Simulation summary

LAK + Landauer transport predicts that the Σ35 (513)[11-2] symmetric tilt grain boundary in fcc Cu (remark: the same calculation in r2SCAN missed its lab check) has an area-specific resistance of 0.108 fΩ m², a R̄ of 11.1 % and an area-normalized Landauer conductance of 1.024 ×10¹⁵ S/m².

rev-vdW-DF2//r²SCAN+rVV10 predicts that the etch step (*O)3Si(OH) + HCl(g) → (*O)2SiCl(OH) + *OH (HCl breaking the Si-O back bond) on α-cristobalite SiO$_{2}$(101) with 4.9 single Si-OH groups per nm² (1.63 nm² cell) (remark: not checked against measurements) has an adsorption energy of the unreacted molecule (negative = exothermic) of -0.40 eV, a reaction energy from the separated reactants to the product of 0.94 eV and a reaction energy ΔE = E(product) − E(separated reactants), most favorable site found of 0.09 eV.

r2SCAN predicts that the Σ17 (334) symmetric tilt CSL boundary about the [1$\bar{1}$0] axis in fcc Ir (remark: not checked against measurements) has a work of separation of 4.09 J/m2.

LAK on r²SCAN geometries gives an O atom (bonded to 3 In and 1 Ga; 2.97 Å from the defect) at an O vacancy holding two H (charge +2; as one H on metal and a hydroxyl; the missing O was bonded to 2 In, 1 Ga and 1 Zn; nearest metals In at 1.6 Å, Ga at 2.4 Å, In at 2.5 Å, Zn at 2.8 Å and In at 3.7 Å) in amorphous multicomponent oxide with In, Ga and Zn cations in a mole ratio of 4:1:1 (remark: such values missed their lab check; a learned potential made the glass) a ¹⁷O C_Q of 3.34 MHz.

r²SCAN-D4//ωB97X-D3(BJ) predicts that the protonolysis channel of the gas-phase MoCl$_{4}$ + HN(CH$_{3}$)$_{2}$ reaction leading to Mo(N(CH$_{3}$)$_{2}$)Cl$_{3}$ + HCl (remark: the same calculation in ωB97M-V missed its lab check on transition metals' reaction enthalpies) has a ΔH of reaction at 298 K of 13.2 kJ mol⁻¹.

PBE0-D3(BJ)//ωB97X-D3(BJ) predicts that the polar dissociation of an isolated InH$_{3}$(AsH$_{3}$) molecule to InH$_{2}$(AsH$_{3}$)⁺ and H⁻ by electron impact (remark: not checked against measurements) has a 0 K thermochemical limit for the reaction of 8.26 eV.

r²SCAN+rVV10 with HSE06 band edges predicts that interstitial Fe in 2H-MoS2 (P63/mmc) (in the growth that favours it most, with chemical potentials relative to the elements of 0 eV for Fe) (remark: a lower state may be missing; not checked against measurements) has an E$_{form}$ at the VBM (q = +2) of 0.76 eV, an E$_{form}$ at the VBM (q = +1) of 0.87 eV, an E$_{form}$ at the VBM (q = 0) of 1.72 eV, an E$_{form}$ at the VBM (q = -1) of 3.01 eV, an E$_{form}$ at the VBM (q = -2) of 4.39 eV and an E$_{form}$ (E$_{F}$ at midgap) of 1.61 eV.

rev-vdW-DF2 gives an ordered monolayer of the thiol C10H5F17S (R-SH → RS* + H*, R = 1H,1H,2H,2H-perfluorodecyl, H* on a surface anion) on bare ($\bar{1}$11)-oriented monoclinic ZrO$_{2}$ surface (3.38 molecules per nm², 3 per cell) (remark: this kind of calculation missed its lab check; such changes were mostly too negative; protons moved, so the layer isn't quite the equation's product) a ΔWF upon coating (vacuum-level offset, band bending not included) of 0.40 eV.

LAK on r²SCAN geometries gives an O vacancy (charge +1; the missing O was bonded to 3 Ga and 1 Zn; nearest metals Ga at 1.7 Å, Ga at 2.1 Å, Ga at 2.1 Å, Zn at 2.7 Å and Ga at 3.5 Å) in amorphous oxide of Ga and Zn in the atomic ratio 5:1 (remark: not checked against measurements; a learned potential made the glass; this form is never the stable one in HSE06) a standard deviation of the complete electron paramagnetic resonance line shape from hyperfine coupling to indium, gallium and hydrogen nuclei of 64.1 mT, a root-mean-square width of the entire electron spin resonance spectrum arising from indium, gallium and hydrogen hyperfine interactions (neglecting the nucleus that broadens it most) of 8.0 mT and a participation ratio P of the spin distribution (~170-atom cell, whole cell = 1) of 0.044.

HSE06 gives a magnesium substitutional on germanium (MgGe) in rutile germanium(IV) oxide (with the pure elements as reservoirs) (remark: not checked against measurements) an E$_{form}$ (E$_{F}$ at midgap) of 0.31 eV, a most stable charge state with the Fermi level at midgap of -2 e, an E$_{form}$ at the VBM (q = 0) of 2.81 eV, an E$_{form}$ at the VBM (q = -1) of 3.31 eV and an E$_{form}$ at the VBM (q = -2) of 4.12 eV.

harmonic transition-state theory on RPBE//rev-vdW-DF2 predicts that the reaction Ru(cyclo[CCHCHCHCHCH])(chd)* → Ru(chd)* + cyclo[CCHCHCHCHCH]* on Ru/Si-terminated CsCl-type RuSi(110) (chd: 1,3-cyclohexadiene) has a log10 k$_{fwd}$ (s⁻¹) at 200 °C of 7.3, a log10 k$_{fwd}$ (s⁻¹) at 300 °C of 8.3, a log10 k$_{fwd}$ (s⁻¹) at 400 °C of 9.1 and a log10 of the backward rate constant in site⁻¹ s⁻¹ at 300 °C and unit coverages of 7.5.

ωB97M-V/SMD//B3LYP-D4 with 12 explicit outer waters gives [Ti(C$_{3}$H$_{6}$NO$_{2}$)(OH)$_{3}$(H$_{2}$O)] dissolved in water (octahedral, singlet, ligand bound by 1 amine N and 1 carboxyl O; ligand, in any protonation state: β-alaninate) a Σq_IAO(outer H2O) of -0.03 e.

transition-state theory on ωB97M-V//r²SCAN+rVV10 predicts that the reaction O-Hf(NEtMe)3* + H2O → O-Hf(NEtMe)2(OH)* + HNEtMe (co-reactant's ligand exchange; following O-H* + Hf(NEtMe)4 → O-Hf(NEtMe)3* + HNEtMe; the grafted Hf is bonded to one O and one OH of the surface) on hydroxylated hexagonal La$_{2}$O$_{3}$(0001) (10.0 OH nm⁻²) (1.20 nm² cell) (remark: r2SCAN+rVV10 missed its lab check on barriers; the barrier may be largely the molecule's release from another site) has a lg(k/s⁻¹), adsorbed state → TS, at 100 °C of 9.7, a lg(k/s⁻¹), adsorbed state → TS, at 200 °C of 10.4, a lg(k/s⁻¹), adsorbed state → TS, at 300 °C of 10.8 and a lg(k/s⁻¹), adsorbed state → TS, at 400 °C of 11.1.

HISS predicts that N replacing O, plus added F, near the interface of an amorphous Al$_{2}$O$_{3}$ layer on amorphous InGaZnO$_{4}$ (0.2 Å into the amorphous InGaZnO4 from interface 1) (remark: one site in one model; includes a wider rearrangement of the stack; its depth differs with its charge; not checked against measurements) has an energy of reaction for passivation, atoms referenced to F$_{2}$ molecules, Fermi energy at midgap of a-InGaZnO$_{4}$ (negative = exothermic) of -4.71 eV and a ΔE$_{pass}$ for HF → passivated defect + 1/2 H$_{2}$, E$_{F}$ at midgap of a-InGaZnO$_{4}$ (negative = exothermic) of -1.66 eV.

r²SCAN-D4//ωB97X-D3(BJ) gives the gas-phase dissociation AlMe2(OEt) → AlMe2 + OEt (remark: not checked against measurements; a structure keeps a stray imaginary mode) an energy required to break the bond at T = 0 K of 4.69 eV.

PBEsol predicts that rutile-type TiO$_{2}$ with 2 substitutional La on the Ti sublattice and 1 vacancy on the O sublattice per 8-formula-unit cell (lowest arrangement found, (001) film at -2% biaxial strain, space group P1, the ideal rutile cell's axes a ≤ b, single domain at 0 K and fixed strain) (remark: the same calculation in r2SCAN+rVV10 missed its lab check; the rutile cell is partly reconstructed; undoped rutile TiO2 comes out much too soft) has a smallest principal component of the static permittivity tensor of 14.6, an intermediate principal static relative permittivity of 27.3 and a largest principal zero-frequency dielectric constant of 28.3.

r²SCAN with semicore states gives an O atom (bonded to 1 In and 3 Zn at 1.92 to 2.21 Å) in amorphous oxide of In and Zn in the atomic ratio 1:1 (defect-free, quenched sample 4) (remark: such values missed their lab check; a learned potential made the glass) a ¹⁷O C_Q of 2.73 MHz.

ωB97X-D3(BJ) gives gaseous SiH⁻ (triplet, anion of: silylidyne radical) a Hirshfeld charge on Si of -0.81 e, a Hirshfeld charge on H of -0.19 e, a Hirshfeld spin density on Si of 1.92 and a Hirshfeld spin density on H of 0.08.

PBE0-D3(BJ) gives the gas-phase reaction Mg(nPr)Cl → MgCl + nPr (remark: not checked against measurements) a bond strength as the dissociation enthalpy at T = 298 K of 227.7 kJ mol⁻¹ and an entropy of reaction at 298 K and 1 bar of 156 J/(mol K).

r²SCAN+rVV10 gives wurtzite Al$_{0.75}$Sc$_{0.25}$N doped with O (6.25% of anion sites), charge-compensated by cation vacancies (2.08% of cation sites) (stress-free, one quasi-random Al35Sc12N45O3 cell) a volumetric mass density of 3.330 g/cm^3, an effective polar optical phonon frequency in the plane normal to c of 623 cm^-1 and an effective frequency of polar phonons polarized along c of 516 cm^-1.

harmonic transition-state theory on RPBE//rev-vdW-DF2 predicts that splitting of CH$_{2}$CHC(O)CHCCHC* into co-products CH$_{2}$CHCO* and CHCCHC* on the (111) face of rhodium has a log10 k$_{fwd}$ (s⁻¹) at 200 °C of 2.5, a log10 k$_{fwd}$ (s⁻¹) at 300 °C of 4.4, a log10 k$_{fwd}$ (s⁻¹) at 400 °C of 5.8 and a log10 of the backward rate constant in site⁻¹ s⁻¹ at 300 °C and unit coverages of 4.0.

r2SCAN gives an O atom (bonded to 2 In and 2 Zn; 3.67 Å from the defect) at interstitial H (charge +1; as a hydroxyl; nearest metals Zn at 2.3 Å, In at 2.6 Å, In at 2.8 Å, In at 2.9 Å and Zn at 3.2 Å) in amorphous oxide of In and Zn in the atomic ratio 1:2 (remark: such values missed their lab check; a learned potential made the glass) a ¹⁷O C_Q of -1.41 MHz and an EFG asymmetry parameter η of 0.88.

ωB97M-V/SMD//B3LYP-D4 predicts that the first transition state in the aqueous cleavage of the Si-N bond of Si(NH2)3-NH2 (a cluster model of silicon nitride) by water (helped by NH3) (3 further explicit waters, etchant at 1 mol/L, associative path; at this point: Si-O forms and H transfer) has a Si-N Wiberg bond order (bond to the leaving group) of 0.63, an intrinsic atomic orbital (IAO) charge on the Si center of 1.70 e, an intrinsic atomic orbital (IAO) charge of the departing nitrogen of -1.00 e and a Wiberg bond order of the Si–O bond being formed of 0.36.

r²SCAN+rVV10//rev-vdW-DF2 predicts that the reaction Ti(CH3)* → Ti(CH2)* + H* on Si-terminated C49-TiSi2(021) (axes a < c < b) (remark: the same calculation in rev-vdW-DF2 missed its lab check; the barrier may be too low, as DFT didn't follow the whole path) has an activation energy from the adsorbed reactant of 0.94 eV.